SnAlLi6 [P4/mmm] was studied in r2SCAN meta-GGA, where its plasma frequency anisotropy ωp,mid/ωp,max along the principal axes equals 1.

Na2IrO3 [C2/m] was studied in r2SCAN meta-GGA (remark: only rough, in a semimetal), where its plasma frequency anisotropy ωp,mid/ωp,max along the principal axes equals 0.94.

Within r2SCAN meta-GGA, Sn2BiTe2 [R-3m] (remark: only rough, in a semimetal) is found to have a plasma frequency anisotropy ωp,mid/ωp,max along the principal axes of 1.

Within r2SCAN meta-GGA, AlBeCu2 [Fm-3m] is found to have a plasma frequency anisotropy ωp,mid/ωp,max along the principal axes of 1.

Sn2Pd3Mg3Ge [Imm2] was studied in r2SCAN meta-GGA, where its plasma frequency anisotropy ωp,mid/ωp,max along the principal axes equals 0.93.

Within r2SCAN meta-GGA, MgCuGe [P4/nmm] is found to have a plasma frequency anisotropy ωp,mid/ωp,max along the principal axes of 1.

NbSrO3 [Pnma] was studied in r2SCAN meta-GGA, where its plasma frequency anisotropy ωp,mid/ωp,max along the principal axes equals 1 and its a* − b* equals -25.

RhSr2Li [Fm-3m] (wavelength: 633, thickness: 10) was studied in GGA-PBEsol (remark: only rough, in a semimetal), where its plasma frequency anisotropy ωp,mid/ωp,max along the principal axes equals 1.

Within r2SCAN meta-GGA, NaAlGe [P4/nmm] (remark: only rough, in a semimetal) is found to have a plasma frequency anisotropy ωp,mid/ωp,max along the principal axes of 1.

Within GGA-PBEsol, InSb (wavelength: 250, thickness: 10) (remark: only rough, in a semimetal) is found to have a plasma frequency anisotropy ωp,mid/ωp,max along the principal axes of 1.

Within r2SCAN meta-GGA, Pd2MgLi3Ge2 [P-4m2] is found to have a plasma frequency anisotropy ωp,mid/ωp,max along the principal axes of 1.

Within r²SCAN+rVV10, Sr4C13P2 [P-3] is found to have a plasma frequency anisotropy ωp,mid/ωp,max along the principal axes of 1.

Au2Pd [I4/mmm] (wavelength: 633, thickness: 10) was studied in r2SCAN meta-GGA, where its plasma frequency anisotropy ωp,mid/ωp,max along the principal axes equals 0.99, its reflectivity at 633 nm equals 62 %, its −ε1/ε2 at 633 nm equals 0.52, its CIE L* equals 81, its color coordinate a* equals 1 and its color coordinate b* equals 4.

Within r2SCAN meta-GGA, NbZr3C2N2 [R-3m] is found to have a plasma frequency anisotropy ωp,mid/ωp,max along the principal axes of 1.

Au4Mg3LiGe4 [P-43m] was studied in r2SCAN meta-GGA, where its plasma frequency anisotropy ωp,mid/ωp,max along the principal axes equals 1.

Cu2TlS2 [I4/mmm] was studied in r²SCAN+rVV10, where its plasma frequency anisotropy ωp,mid/ωp,max along the principal axes equals 1.

Ac2RaTe3S3 [C2/m] was studied in r²SCAN+rVV10, where its plasma frequency anisotropy ωp,mid/ωp,max along the principal axes equals 0.98.

PtCa2Ge3 [P6/mmm] was studied in r2SCAN meta-GGA, where its plasma frequency anisotropy ωp,mid/ωp,max along the principal axes equals 0.77.

Within r2SCAN meta-GGA, LiMgIrSn [F-43m] is found to have a plasma frequency anisotropy ωp,mid/ωp,max along the principal axes of 1.

Within r²SCAN+rVV10, LuNa2O2 [R-3m] is found to have a plasma frequency anisotropy ωp,mid/ωp,max along the principal axes of 1.

Within r2SCAN meta-GGA, Na2Hg3SnBi4 [Cm] (remark: only rough, in a semimetal) is found to have a plasma frequency anisotropy ωp,mid/ωp,max along the principal axes of 0.49.

PdSr2Na2 [I4/mmm] was studied in r2SCAN meta-GGA, where its plasma frequency anisotropy ωp,mid/ωp,max along the principal axes equals 0.92.

Li3Ge [Fm-3m] was studied in r2SCAN meta-GGA, where its plasma frequency anisotropy ωp,mid/ωp,max along the principal axes equals 1.

Within r2SCAN meta-GGA, beta-CaGe2 (remark: only rough, in a semimetal) is found to have a plasma frequency anisotropy ωp,mid/ωp,max along the principal axes of 1.